| Crystal | System | Theory | Remark | Decimal log of the ratio of uptake rates on oxidized Cu and on SiO2 at 250 °C | Decimal log of the ratio of uptake rates on oxidized Cu and on SiO2 at 400 °C | Decimal log of the ratio of uptake rates on oxidized Cu and on SiO2 at 550 °C |
|---|---|---|---|---|---|---|
| Cu2O(100) (native Cu oxide model, 5.6 bridging OH/nm²) vs. a-SiO2 (4.1 OH/nm²) | initial uptake of MoOF4 with no inhibitor, precursor pressure of 10 Pa | transition-state theory on rev-vdW-DF2//r2SCAN+rVV10 (no better than guessing on published processes) | this method missed its lab check on sticking probabilities; first steps on ideal surfaces, not a film's selectivity; one patch of a glass that a learned potential made; the slab has a lower form; this approach missed its lab check on selectivity | 0.6 | 1.0 | 1.0 |